Calculated properties

| Formula | Space group | Case | Functional | Remark | Result |
|---|---|---|---|---|---|
| Ti7Ni3(10-10) surface | #186 | 13.5 Å thick layer | DFT-HSE06 | - | density of states within about 0.2 eV of the Fermi energy 0.645 states/eV per atom |
| LaPdIn2(001) surface | #63 | 18.7 Å thick layer | DFT-HSE06 | - | density of states within about 0.2 eV of the Fermi energy 0.440 states/eV per atom |
| SrLaCoH6(110) surface | #216 | 7.7 Å thick layer | DFT-PBEsol | - | density of states within about 0.2 eV of the Fermi energy 0.387 states/eV per atom; degree of spin polarisation around E_F 43.54 %; maximum spin magnetic moment on a single atom 0.279 μB |
| BaPtGa | P4/nmm | - | r2SCAN+SOC | - | density of states within about 0.2 eV of the Fermi energy 0.600 states/eV per atom |
| SrPtSb(11-20) surface | #187 | 4.5 Å thick layer | MS-B86bl | doubtful | density of states within about 0.2 eV of the Fermi energy 0.789 states/eV per atom |
| TiTaAl | - | (10-10) film, about 8 Å thick, with Cd for the outermost Al | mBEEF | - | density of states within about 0.2 eV of the Fermi energy 0.935 states/eV per atom |
| LaYAgCu | F-43m | (110) surface, 7.6 Å film | r2SCAN+SOC | - | density of states within about 0.2 eV of the Fermi energy 0.971 states/eV per atom |
| Zr3FeCu | C2/m | (100) surface, 3.9 Å film | r2SCAN+rVV10 | - | density of states within about 0.2 eV of the Fermi energy 1.109 states/eV per atom |